First-principles data

Task: estimate the r2SCAN+rVV10 result for the (11-1) surface of C6O2F4 (P21/c).
Answer: surface energy 0.17 J/m2